Calculated properties

Rh thermal ALD on Rh(100) (precursor: RhCp(1,3-butadiene), first reactant: O$_{2}$, second reactant: H$_{2}$), doses: 10 Pa for 2 s then 100 Pa for 10 s then 100 Pa for 10 s, with 5 s purges
functional: a mean-field microkinetic model on optB88-vdW//rev-vdW-DF2 (worse than guessing on published processes)
remark: this model missed its lab check; the precursor already loosens a ligand as it lands; the model has no sink for the precursor's carbon, so any that stays limits growth; no sign that the precursor is stable; saturation is unsure, as dense layers rebuild the surface; the window has gaps
upper bound of the ALD temperature window, 50–400 °C scan: 400 °C

thermal ALD of NiSi on Ni/Si-terminated NiSi(010) (axes b < a < c) from Ni(tmeda)Cl2, then SiH2I2, doses: 10 Pa for 2 s then 100 Pa for 10 s, with 5 s purges, tmeda: tetramethylethylenediamine
functional: a mean-field microkinetic model on rev-vdW-DF2 (worse than guessing on published processes)
remark: this model missed its lab check; growth from the precursor alone may be false; the model has no sink for the precursor's carbon, so any that stays limits growth; no sign that the precursor is stable; some by-products' volatility is assumed; saturation is unsure, as dense layers rebuild the surface; by-products leave only because the model's crowding weakens their binding; a dose's limit may be the assumed depth at some temperatures; near this end, the deposit may be partly another silicide or the metal
upper bound of the ALD temperature window, 50–400 °C scan: 275 °C